ZnHgCd2S4 (space group P1), neutral missing S atom (v_S) (next to 3 Cd and 1 Zn), simulation box of 32 atoms by DFT-r2SCAN → mean outward NN displacement Δr around the defect -0.276 angstrom, maximum displacement of a host atom from its unrelaxed position 0.572 angstrom
AlCdCuS3 (space group Cm), neutral Cd antisite on the Al site (Cd_Al), simulation box of 36 atoms by DFT-PBEsol → mean outward NN displacement Δr around the defect 0.201 angstrom, maximum displacement of a host atom from its unrelaxed position 0.213 angstrom